When Ti4AuAg (space group P4/mmm) is calculated with EAM (force field) (remark: doubtful: it relaxed to a cell whose proportions differ from the given one's by over 8%), the mean atomic volume is 18 Å³/atom.
We ran DFT-PBEsol on La3AsS2 (space group Immm) and found that its lowest optical phonon frequency at Γ (imaginary shown as negative) is 91.34 cm-1.
When SrHg2Ge2 (space group I4/mmm) is calculated with DFT-HSE06 (remark: without LO-TO splitting), the highest optical phonon frequency at Γ is 139 cm-1.
When TiTaW4 (space group Cmmm) is calculated with DFT-r2SCAN, the electrical resistivity at 300 K is 10 μΩ-cm.
We ran r2SCAN+SOC on La2Cr2O3Se2 (space group I4/mmm) (fixed La2Cr2O3S2 cell) and found that its electronic density of states near the Fermi level (within about 0.2 eV) is 0.238 states/eV per atom, its max. atomic spin moment m_s is 3.703 μ_B and its maximum on-site orbital magnetic moment (absolute value) is 0.018 μ_B.
We ran DFT-HSE06 on AlB2-type TiB2 (space group P6/mmm) ((10-10) biaxial strain, ε = -1.2%) (remark: without LO-TO splitting) and found that its highest optical phonon frequency at Γ is 951 cm-1.
We ran AM05 on Rb2PdO2 (space group Immm) and found that its ε_∞ (isotropic average) is 4.567 and its orientationally averaged refractive index in the long-wavelength limit is 2.137.
When Ti4Co2AlGa5 (space group I4mm) is calculated with DFT-PBEsol, the heat of formation is -0.5 eV per atom.
When KSrIrH6 (space group F-43m) is calculated with SevenNet-l3i5 (machine-learned potential), the lowest optical phonon frequency at Γ (imaginary shown as negative) is 94.07 cm-1.
When HfPtPdCu (space group I-4m2) ((001) biaxial strain, ε = +0.8%) is calculated with DFT-PBEsol (remark: without LO-TO splitting), the highest optical phonon frequency at Γ is 182 cm-1.
We ran rVV10 on Hf3SSe5 (space group P3m1) and found that its C13 is 11.32 GPa, its C33 is 43.18 GPa, its C44 is 10.91 GPa and its Hill-averaged Poisson ratio is 0.235.
When NiAs-type MgTe (space group P63/mmc) ((0001) biaxial strain, ε = +1%) is calculated with PET-MAD-S 1.6 (machine-learned potential), the elastic strain energy is 1.821 meV atom⁻¹ and the average of the two in-plane principal stresses (tension taken as positive) is 1.097 GPa.
When BaCdO2 (space group R-3m) is calculated with DFT-r2SCAN, the electron effective mass m* is 0.30 m₀.
We ran DFT-PBEsol on HfZr2Cu (space group P4/mmm) (fixed HfZr2Ag cell) and found that its electrical resistivity at 300 K is 41 μΩ-cm.
We ran DFT-r2SCAN on weberite Sr2Sb2O7 ((001) biaxial strain, ε = -1.6%) (remark: without LO-TO splitting) and found that its highest optical phonon frequency at Γ is 810 cm-1.
When LiMoOsAl (space group F-43m) ((001) biaxial strain, ε = -1.2%) is calculated with DFT-PBEsol, the mean atomic volume is 13 Å³/atom.
We ran PET-OMat-S (machine-learned potential) on AgRh3Cu6 (space group Pm) and found that its polycrystalline shear wave velocity is 2.501 km s⁻¹ and its Θ_D (elastic) is 352.4 K.
When InGaAl2Sb4 (space group P-4m2) is calculated with TASK, the calculated lowest direct band-gap energy E_dir is 1.283 eV.
We ran r2SCAN+SOC on NbZr3C2N2 (space group Cmmm) and found that its mean atomic volume is 12 Å³/atom.
When ZnSiAs2 (space group R3m) is calculated with DFT-PBEsol (remark: doubtful), the Drude plasma energy ħω_p averaged over directions is 1.930 eV and the in-plane Drude plasma frequency is 2.152 eV.
When NiGeO3 (space group R3c) is calculated with DFT-PBEsol (remark: not the ground state), the heat of formation is -1.3 eV per atom.
When KRbSe (space group F-43m) is calculated with DFT-PBEsol, the mean atomic volume is 39 Å³/atom.
When RbLuTe2 (space group P63/mmc) is calculated with DFT-PBEsol, the lowest optical phonon frequency at Γ (imaginary shown as negative) is 22.40 cm-1, the ε_∞ (isotropic average) is 6.955, the Tr(κ_L)/3 at 300 K is 1.992 W/mK, the phonon thermal conductivity perpendicular to the c-axis at 300 K is 2.332 W/mK, the phonon thermal conductivity along the c-axis at 300 K is 1.313 W/mK and the directionally averaged lattice thermal conductivity at 300 K without isotope scattering is 2.010 W/mK.
We ran DFT-r2SCAN on BaZnAl3 (space group I4mm) and found that its phonon-induced electrical resistivity parallel to the basal plane at 300 K is 18.37 μΩ-cm, its phonon-induced electrical resistivity in the c direction at 300 K is 42.93 μΩ-cm, its electron-phonon coupling parameter is 0.407 and its electronic MFP λ_e (T = 300 K) is 9.006 nm.
When BaSrAl2Ga2O8 (space group P-3) ((0001) biaxial strain, ε = +0.5%) is calculated with PET-MAD-S 1.6 (machine-learned potential), the mean atomic volume is 14 Å³/atom.
When KAg3SnSe4 (space group P-43m) is calculated with r2SCAN+D3(BJ)-ATM, the electron effective mass m* is 0.27 m₀.
We ran DFT (LDA) on In4SeS3 (space group Cm) and found that its mean atomic volume is 26 Å³/atom.
We ran DFT-r2SCAN on CaCdHgF6 (space group Imm2) (remark: without LO-TO splitting) and found that its highest optical phonon frequency at Γ is 381 cm-1.
When LiSn2I5 (space group C2) is calculated with HSE12s+SOC, the calculated lowest direct band-gap energy E_dir is 1.731 eV.
When AgTaF6 (space group P42/mcm) is calculated with rSCAN, the calculated band gap E_g is 3.9 eV.
We ran DFT-r2SCAN on Ta2Pd (space group I4/mcm) and found that its phonon-induced electrical resistivity parallel to the basal plane at 300 K is 93.73 μΩ-cm, its phonon-induced electrical resistivity in the c direction at 300 K is 43.49 μΩ-cm, its electron-phonon coupling parameter is 0.782 and its electronic MFP λ_e (T = 300 K) is 2.152 nm.
We ran r2SCAN+SOC on TaNbMo8 (space group Cmmm) (biaxially strained by +2% in the (001) plane, cell otherwise fixed) and found that its elastic strain energy is 21.34 meV atom⁻¹ and its average of the two in-plane principal stresses (tension taken as positive) is 10.29 GPa.